Calculated properties

| Formula | System | Functional | Remark | Result |
|---|---|---|---|---|
| gaseous CrF5⁺ | singlet, in loosely held pieces, cation of: chromium pentafluoride | r2SCAN-D4//ωB97X-D3(BJ) | a ground state's spin is unsure | electronic energy of the triplet relative to the singlet 0.00 eV |
| gaseous ZrCl3⁻ | singlet, anion of: zirconium trichloride | B2GP-PLYP-D3(BJ)//ωB97X-D3(BJ) | a ground state's spin is unsure; spin-contaminated | electronic energy of the triplet relative to the singlet 0.08 eV |
| gaseous MoO2(NH2)⁻ | singlet, anion of: amidodioxomolybdenum | B2GP-PLYP-D3(BJ)//ωB97X-D3(BJ) | - | electronic energy of the triplet relative to the singlet 0.35 eV |
| gaseous MoCl(CO)4⁺ | singlet, cation of: tetracarbonylchloromolybdenum | r2SCAN-D4//ωB97X-D3(BJ) | a ground state's spin is unsure | electronic energy of the triplet relative to the singlet 0.28 eV |
| gaseous Pt(OAc)⁻ | singlet, rearranged, anion of: (acetato)platinum | B2GP-PLYP-D3(BJ)//ωB97X-D3(BJ) | - | electronic energy of the triplet relative to the singlet 0.57 eV |
| gaseous Mo(NtBu)2Br⁻ | singlet, anion of: bromobis(tert-butylimido)molybdenum | PBE0-D3(BJ)//ωB97X-D3(BJ) | - | electronic energy of the triplet relative to the singlet 0.07 eV |
| gaseous C6F5⁺ | singlet, cation of: pentafluorophenyl radical | B2GP-PLYP-D3(BJ)//ωB97X-D3(BJ) | a ground state's spin is unsure | electronic energy of the triplet relative to the singlet 0.01 eV |
| gaseous WCp(CO)2⁺ | singlet, cation of: dicarbonyl(cyclopentadienyl)tungsten | r2SCAN-D4//ωB97X-D3(BJ) | a ground state's spin is unsure | electronic energy of the triplet relative to the singlet 0.02 eV; electronic energy of the quintet relative to the singlet 0.45 eV |